DFT results

Within r²SCAN, ZrTi7N4 (space group Imm2) is found to have a mean distance from Ti to its 3 nearest neighbours of 2.086 Å.